Simulation summary

compound & system & method & remark & result \\
\hline
Mg-substituted polar orthorhombic Hf0.5Zr0.5O2 with Mg on 3.12% of cation sites, having compensating vacancies on 1.56% and uncompensated vacancies on 1.56% of its O sites & at zero stress, one Zr16Hf15MgO62 SQS realization, spatially uniform switching, roles of polar and spacer layers exchanged & r2SCAN+rVV10 & - & volume per cation site at the transition state 33.47 Å³; computed energy band gap (at the transition state) 1.55 eV \\
near-interface Ge dangling bond with three Ge back-bonds at GeO2/Ge(001) & 0.9 Å into the Ge from interface 1, total charge 0, reaction: Ge-H → bare Ge + H on a nearby anion & r2SCAN + transition-state theory with a kT/h prefactor & one path at one site in one model; not checked against measurements & log10 of the ZPE-corrected forward rate constant in s⁻¹ at 125 °C 6.2; log10 of the ZPE-corrected forward rate constant in s⁻¹ at 400 °C 9.2 \\
Si4O5N2 film on the Si(001) substrate & regular Si-Si bond with added F (charge 0; spin moment 1 μB; 0.9 Å into the Si from the interface; nearest its centre are F at 0.5 Å, Si at 1.9 Å and Si at 2.2 Å) in a stack & PBEsol on HSE06 geometries & atoms' shifts narrowly missed their lab check; one small model of the interface; a bond of the stack has broken & change in initial-state Si 2p binding energy caused by the defect at one atom 4.0 Å from its centre -0.05 eV; change in initial-state O 1s binding energy caused by the defect at one atom 4.4 Å from its centre 0.01 eV; defect-induced ΔE_B(Si 2p) (initial state, averaged over 2 atoms 5.0 Å from the defect center) -0.05 eV; change in initial-state N 1s binding energy caused by the defect at one atom 5.0 Å from its centre 0.01 eV; change in initial-state Si 2p binding energy caused by the defect at one atom 5.7 Å from its centre 0.27 eV \\
CH3O adsorbed on Mo(110) precovered with 5.3 I per nm² & 1.12 nm² cell & RPBE//rev-vdW-DF2 & the same calculation in rev-vdW-DF2 missed its lab check on clean surfaces; the layer rearranges into a higher form than its reference, and a lower one may exist & energy of formation from CH4(g), H2O(g) and H2(g) 1.03 eV; ΔΔE_ads vs. clean surface (positive = weaker binding) 0.72 eV \\
amorphous indium-zinc oxide (5:1 In:Zn) & O atom (bonded to 4 In; 3.31 Å from the defect) at an O vacancy holding two H (charge +2; as one H on metal and a hydroxyl; the missing O was bonded to 3 In; nearest metals In at 2.0 Å, In at 2.1 Å, In at 2.3 Å, Zn at 3.4 Å and In at 3.6 Å) & LAK on r2SCAN geometries & such values missed their lab check; a learned potential made the glass & ¹⁷O quadrupolar coupling constant C_Q 2.89 MHz \\
polar Pca2₁ Hf0.5Zr0.5O2 containing Ca on 6.25% of cation sites together with compensating O-site vacancies on 3.12% of O sites & film orientation (111), biaxial strain +2%, one Hf15Zr15Ca2O62 SQS, switching path: uniform, via Pbcm, oxygen through the cation planes & r2SCAN & not checked against measurements & polarisation switching barrier 156.9 meV per formula unit; energy of the switched state relative to the initial state, with the dopant sites unchanged -0.7 meV per formula unit; P_s along c (ΔP/2) 68.5 μC/cm² \\
Al_2/(2×1)-O/W(110) (θ_O = 0.5 ML, O at 3-fold hollow sites) & putative global minimum, including any reaction with the surface & r2SCAN+rVV10 & it reacts with the surface, and a lower structure may well be missing & shortest Al-Al distance in the cluster 2.71 angstrom; shortest distance to a surface O atom 1.72 angstrom; cluster net charge from Bader analysis 3.34 e; cluster net spin magnetic moment from Hirshfeld analysis 0.0 μ_B; cluster–substrate binding energy excluding the relaxation of the detached cluster (positive = bound) 6.30 eV \\
zircon-type hafnium(IV) silicate & Si–vacancy defect pair (Si_Hf–V_Hf), defect charge -1, electron spin 1/2, point symmetry ~C1 & PBEsol on HSE06 geometries & - & total spin-up minus spin-down population of the Hf atoms -0.01 electrons; total spin-up minus spin-down population of the O atoms 1.02 electrons; total spin-up minus spin-down population of the Si atoms -0.01 electrons \\